## monoclinic HfO2 in P21/c, no. 14, defect pair of an In dopant on a Hf site and an In dopant on a Hf site, charge -1, spin 1/2, about C1 symmetry, nucleus: Hf with 7 O at 2.04 to 2.27 Å, 4.78 Å from the atom with the most spin
HSE06 results
remark: this charge is never the stable one; the isotropic part lacks core polarization
principal ¹⁷⁷Hf hyperfine value (smallest in size): 0.87 MHz
principal ¹⁷⁷Hf hyperfine value (middle in size): 0.89 MHz
principal ¹⁷⁷Hf hyperfine value (largest in size): 2.73 MHz